Simulation summary

[r2SCAN on HSE06 geometries] monoclinic zirconium dioxide, defect pair of F incorporated on the O sublattice and a H interstitial defect, charge +1, spin 1/2, on the O site with 3 Zr at a mean 2.09 Å, about C1 symmetry, nucleus: Zr with 7 O at 2.07 to 2.31 Å, 3.31 Å from the atom with the most spin (remark: hardly checked against measurements for such a metal; this charge is never the stable one; much of the isotropic part may be the PAW potential's error; the isotropic part is numerically unsure by about 3 MHz; the orbital term is left out, and may be large; the isotropic part lacks core polarization; in a test radical the isotropic part was over 25% off the all-electron value): isotropic component of the ⁹¹Zr hyperfine tensor = 10.7 MHz
[HSE06 hybrid DFT] HZO (HfZrO₄) (No. 7), Ti incorporated on the Hf sublattice, polar orthorhombic phase, Hf and Zr in alternate (001) planes, charge -2, spin 1, about C1 symmetry, nucleus: Zr with 7 O at 2.05 to 2.34 Å, 3.38 Å from the atom with the most spin (remark: hardly checked against measurements for such a metal; the isotropic part is numerically unsure by about 3 MHz; the isotropic part lacks core polarization): isotropic component of the ⁹¹Zr hyperfine tensor = 1.49 MHz